{"formula": "Al1 Co1 Ir1 Ti1", "sg": "P4mm", "case": "Ni_{Ir} center, substituted fraction x = 1/8", "xc": "vdW-DF2", "remark": "doubtful: it includes the strain energy of another functional's geometry", "substitution energy [eV]": 0.71}